NbIrS4 [Pmn21], (001) surface, ending in 2 S over 2 S and Nb2Ir2 and, on the other side, ending in S over S, S, S and Nb2Ir2 by r2SCAN+rVV10 => mean surface energy 0.19 J/m², cleavage energy 23.7 meV/Å², mean tensile surface stress averaged over directions 0.1 N/m
L12 Cu3Ag [Pm-3m], (110) surface, ending in 2 Cu over CuAg and, on the other side, ending in CuAg over 2 Cu by r²SCAN => mean surface energy 1.49 J/m², mean tensile surface stress averaged over directions 1.3 N/m
ZrNi2Al5 [I4/mmm], (101) surface, ending in Al over Al and Ni and, on the other side, ending in Al over Ni by r²SCAN => mean surface energy 1.95 J/m², mean tensile surface stress averaged over directions 1.3 N/m
CaLaMgZn [P4mm], (101) surface, ending in Mg over La and, on the other side, ending in Ca over Zn by r²SCAN => mean surface energy 0.88 J/m², mean tensile surface stress averaged over directions 0.5 N/m
AgAlTeS(11-1) [Cc], Ag termination above S and, on the other side, Te termination above Al by r2SCAN+rVV10 => mean surface energy 0.54 J/m², mean tensile surface stress averaged over directions 0.1 N/m
DyCr6Ge6(010) [Amm2], 2 Ge termination above 2 Cr and, on the other side, DyCr2Ge2 termination above 2 Ge by r²SCAN => mean surface energy 1.27 J/m², mean tensile surface stress averaged over directions 0.4 N/m
La3Ni3Zn(001) [Cmcm], La termination above Ni and, on the other side, LaNi termination above La by r²SCAN => mean surface energy 0.83 J/m², mean tensile surface stress averaged over directions 1.1 N/m
CuAu-ordered Ga2SbAs(001), a half-occupied layer of Ga termination above As and, on the other side, a half-occupied layer of Ga termination above Sb by r2SCAN+rVV10 => mean surface energy 0.96 J/m², mean tensile surface stress averaged over directions 0.1 N/m
Sc4In2O(103) [I4/mmm], ScO termination above In and, on the other side, In termination above 3 Sc by r²SCAN => mean surface energy 1.42 J/m², mean tensile surface stress averaged over directions 0.5 N/m
manganese antimony telluride(001) [C2/m], Te termination above Sb, Te and Mn and, on the other side, Te termination above Sb by r2SCAN+rVV10 => mean surface energy 0.23 J/m², mean tensile surface stress averaged over directions 0.1 N/m
iron trigallide(100) [P42/mnm], 2 Ga termination above FeGa2 and, on the other side, FeGa2 termination above FeGa2 by r²SCAN => mean surface energy 1.64 J/m², mean tensile surface stress averaged over directions 1.7 N/m
W2MnB2(100) [P4/mbm], Mn termination above B and, on the other side, B termination above W by r²SCAN => mean surface energy 3.28 J/m², mean tensile surface stress averaged over directions 3.5 N/m
Ba12FeSi3S20(100) [Pm], S termination above 2 Ba by r2SCAN+rVV10 => mean surface energy 0.72 J/m², mean tensile surface stress averaged over directions -0.1 N/m
Ag2In2SeS3 [C2], (110) surface, ending in S over In and, on the other side, ending in Ag over S by r2SCAN+rVV10 => mean surface energy 0.54 J/m², mean tensile surface stress averaged over directions -0.1 N/m
YCr4Al8 [I4/mmm], (101) surface, ending in half a plane of Al over Al and Cr2Al2 and, on the other side, ending in half a plane of Al over YCr2Al2 by r²SCAN => mean surface energy 1.63 J/m², mean tensile surface stress averaged over directions 0.2 N/m
CaY4Ag5 [P4/mmm], (100) surface, ending in 2 Ag (out of 5 Ag) over CaY4 and, on the other side, ending in 3 Ag (out of 5 Ag) over CaY4 by r²SCAN => mean surface energy 1.20 J/m², mean tensile surface stress averaged over directions 0.4 N/m